Calculated properties

crystal, symmetry, functional, remark, result
Mo16FeNi31, Fmm2, DFT (PBEsol), the magnetic order is undecided, maximum local magnetic moment 0.97 Bohr magnetons; magnetization 0.02 T; magnitude of the spin polarisation of the Fermi-level density of states 2 %; energy of the lowest non-ferromagnetic order relative to the ferromagnetic state 1 meV per magnetic atom
Tb5BS4, No. 87, r²SCAN+rVV10, -, compression modulus 99 GPa